First-principles data

According to r2SCAN, Zr5NO2 (C2/c) has a density of states N(E) averaged over approximately EF ± 0.4 eV of 0.450 states/eV per atom. At the WC level, the point defect As_Si (site 1 of 3) in NbTi5Si6 (niobium titanium silicide) (Immm) (1 in 12) shows a density of states N(E) averaged over approximately EF ± 0.4 eV of 0.618 states/eV per atom. According to LAK, La3YBi2Sb2 (lanthanum yttrium bismuth antimonide) (Cmmm) has a density of states N(E) averaged over approximately EF ± 0.4 eV of 0.129 states/eV per atom. At the HISS level, the point defect Cu_Pt in HfRuPtSi2 (hafnium ruthenium platinum silicide) (I-4m2) (1 in 5) shows a density of states N(E) averaged over approximately EF ± 0.4 eV of 0.289 states/eV per atom. According to r2SCAN, a neutral Sn vacancy (site 3 of 3) in Ni2InSn (Pmm2) (24-atom cell) has a density of states N(E) averaged over approximately EF ± 0.4 eV of 0.531 states/eV per atom. At the PBEsol level, the point defect F_C (next to 6 Zr) in Zr5TiC6 (zirconium titanium carbide) (P-1) (1 in 18) (remark: doubtful: it relaxed to a cell whose proportions differ from the given one's by over 8%) shows a density of states N(E) averaged over approximately EF ± 0.4 eV of 0.195 states/eV per atom. According to PBEsol, the point defect V_La^0 in La6In2NO (Fm-3m) (40-atom cell) has a density of states N(E) averaged over approximately EF ± 0.4 eV of 0.647 states/eV per atom. At the LDA level, the point defect V_Sn^0 in intermetallic Y6GaSn2 (P-62m) (27-atom cell) shows a density of states N(E) averaged over approximately EF ± 0.4 eV of 1.438 states/eV per atom. According to r2SCAN+D3(BJ)-ATM, the point defect V_K^0 in K2HfTaO6 (potassium hafnium tantalum oxide) (Fm-3m) (40-atom cell) has a density of states N(E) averaged over approximately EF ± 0.4 eV of 0.567 states/eV per atom. According to PBEsol, intermetallic IrCoZn6 (Pmm2) has a density of states N(E) averaged over approximately EF ± 0.4 eV of 0.431 states/eV per atom. At the rMS-RPBEl level, TaCrP (tantalum chromium phosphide) (P-62m) shows a density of states N(E) averaged over approximately EF ± 0.4 eV of 0.632 states/eV per atom and a maximum spin magnetic moment on a single atom of 0.000 Bohr magnetons. According to BEEF-vdW, La2Pt2Si3Ge (Amm2) has a density of states N(E) averaged over approximately EF ± 0.4 eV of 0.375 states/eV per atom. According to r2SCAN+rVV10, the point defect Ga_Co (site 2 of 2) in intermetallic Co3Ni (I4/mmm) (1 in 24) has a density of states N(E) averaged over approximately EF ± 0.4 eV of 0.808 states/eV per atom, a spin polarization near EF of -65.93 %, a total spin magnetic moment of the cell of 47.11 Bohr magnetons and a maximum spin magnetic moment on a single atom of 1.991 Bohr magnetons. According to PBEsol, La2Co3NiSi4 (P-4m2) has a density of states N(E) averaged over approximately EF ± 0.4 eV of 0.804 states/eV per atom, a spin polarization near EF of 0.87 % and a maximum spin magnetic moment on a single atom of 0.583 Bohr magnetons. At the vdW-DF3-opt2 level, the point defect C_i^0 in Hf6CN (P-31c) (32-atom cell) shows a density of states N(E) averaged over approximately EF ± 0.4 eV of 0.756 states/eV per atom. At the rev-vdW-DF2 level, intermetallic NbIr (Pmma) shows a density of states N(E) averaged over approximately EF ± 0.4 eV of 0.866 states/eV per atom. At the HSE06 level, intermetallic BaCaSr2Cd4 (Pm) shows a density of states N(E) averaged over approximately EF ± 0.4 eV of 0.719 states/eV per atom and an alloy formation enthalpy from the R3m parent compounds BaSrCd2 and CaSrCd2 of 3.233 meV per atom. At the r2SCAN level, a neutral Ge-on-Rh antisite (site 3 of 3) in Sc6Rh5Ge (Immm) (24-atom cell) shows a density of states N(E) averaged over approximately EF ± 0.4 eV of 0.509 states/eV per atom. At the HSE12s level, the point defect B_N in Sc4NS (C2/m) (1 in 6) shows a density of states N(E) averaged over approximately EF ± 0.4 eV of 0.491 states/eV per atom. According to r2SCAN, the point defect Co_Cu in intermetallic BaCu2Ga5 (Immm) (1 in 8) has a density of states N(E) averaged over approximately EF ± 0.4 eV of 0.323 states/eV per atom. At the r2SCAN level, the point defect V_Co^0 in intermetallic YCo4Ni8 (C2/m) (26-atom cell) shows a density of states N(E) averaged over approximately EF ± 0.4 eV of 0.971 states/eV per atom, a spin polarization near EF of -66.50 %, a total spin magnetic moment of the cell of 21.34 Bohr magnetons and a maximum spin magnetic moment on a single atom of 1.869 Bohr magnetons. According to OFR2, full-Heusler ZrRu2Sn has a density of states N(E) averaged over approximately EF ± 0.4 eV of 0.224 states/eV per atom. According to PBEsol, intermetallic La5FeAg2 (Pbam) has a density of states N(E) averaged over approximately EF ± 0.4 eV of 1.167 states/eV per atom. According to rev-vdW-DF2, the point defect N_i^0 in intermetallic Mo2Ir3Rh3 (P-6m2) (24-atom cell) has a density of states N(E) averaged over approximately EF ± 0.4 eV of 0.768 states/eV per atom. At the r2SCAN level, the point defect Ge_Ga^0 in Ca5GaGe2 (calcium gallium germanide) (I4/mcm) (32-atom cell) (remark: doubtful: the average over energy may be far from the value at the Fermi level itself, and can even change the other way) shows a density of states N(E) averaged over approximately EF ± 0.4 eV of 0.542 states/eV per atom. At the PBEsol level, La2Zn4Al3Si (lanthanum zinc aluminum silicide) (P-4m2) shows a density of states N(E) averaged over approximately EF ± 0.4 eV of 0.293 states/eV per atom. According to LDA+SOC, A15 Nb3Ge (Pm-3n) has a density of states N(E) averaged over approximately EF ± 0.4 eV of 1.142 states/eV per atom. At the r2SCAN level, an atomically thin sheet of Hf3ZrTiSe9Cl (far pair) shows a density of states N(E) averaged over approximately EF ± 0.4 eV of 0.354 states/eV per atom. At the PBEsol level, LaY4Cu5 (P4/mmm) shows a density of states N(E) averaged over approximately EF ± 0.4 eV of 0.777 states/eV per atom. According to PBEsol, YMn2O6 (yttrium manganese oxide) (P-31m) has a density of states N(E) averaged over approximately EF ± 0.4 eV of 0.417 states/eV per atom, a spin polarization near EF of 99.93 % and a maximum spin magnetic moment on a single atom of 2.192 Bohr magnetons. According to PBEsol, Ti4C3Ge MAX phase has a density of states N(E) averaged over approximately EF ± 0.4 eV of 0.275 states/eV per atom, a Hill-averaged shear modulus GH of 153.4 GPa, a VRH Young's modulus of 367.8 GPa, a c11 of 413.0 GPa, a c12 of 101.6 GPa and a c13 of 107.7 GPa. According to PBEsol, Bi substituting for Ge in La3Al4Ge2 (C2/m) (1 in 6) has a density of states N(E) averaged over approximately EF ± 0.4 eV of 0.380 states/eV per atom.